r2SCAN meta-GGA run on Ge dangling bond (backed by two O and one Ge) with added OH near the interface of GeO2 on Ge(001) (model 2), z = 1.2 Å into amorphous GeO2, with z = 0 at interface 1 (remark: one site in one model; this method missed its lab check) finished: O–H interatomic distance, q = 0 = 0.971 angstrom, harmonic O–H stretching wavenumber in charge state 0 = 3677 cm^-1, anharmonic O–H stretch-mode frequency at charge state 0 = 3491 cm^-1, harmonic O-D stretch wavenumber at charge state 0 = 2677 cm^-1, anharmonic stretch wavenumber of the O-D bond, charge 0 = 2578 cm^-1
r2SCAN meta-GGA run on O vacancy with 2 H atoms added near the interface between SiO2 and the polar faces of GaN, depth 1.4 Å in a-SiO2 from interface 2 with the N face (000-1) of GaN (remark: one site in one model; this method missed its lab check) finished: O–H interatomic distance, q = +2 = 1.017 angstrom, harmonic O–H stretching wavenumber in charge state +2 = 2743 cm^-1, anharmonic O–H stretch-mode frequency at charge state +2 = 2267 cm^-1, harmonic O-D stretch wavenumber at charge state +2 = 1997 cm^-1, anharmonic stretch wavenumber of the O-D bond, charge +2 = 1751 cm^-1